DFT results

Compound; Space group; Theory; Remark; Result
Zn₃Be₂S₅; R3m; DFT-HSE06; -; "calculated smallest direct gap 4.048 eV; orientationally averaged effective hole mass (harmonic average) 0.499 m0"
Co2PdAl4; Imm2; vdW-DF-cx; doubtful: it includes the strain energy of another functional's geometry; formation energy -0.35 eV per atom